First-principles data

vdW-DF3-opt1 gives AuCuAg₄N₂Te₈ (space group #81) an average volume per atom of 26.0 A^3/atom.
r2SCAN gives AlB₂P₂Sb (space group #156) an average volume per atom of 16.8 A^3/atom.
PBEsol predicts that Ir₄Sb₃AsS₄ (space group #146) has an average volume per atom of 17.7 A^3/atom.
BLYP+D3 predicts that Ga₂CdGeN₄ (space group #121) has an average volume per atom of 12.9 A^3/atom.
r2SCAN gives Cd₃MgTe₃Se (space group #160) an average volume per atom of 33.1 A^3/atom.
r2SCAN gives SnGe3RuP4 (space group P1) an average volume per atom of 19.1 A^3/atom.
SevenNet-l3i5 (machine-learned potential) predicts that NiCu₄Co₃ (space group #6) has an average volume per atom of 11.3 A^3/atom.
PBEsol predicts that Pd3Ge4 (space group R-3m) has an average volume per atom of 17.1 A^3/atom.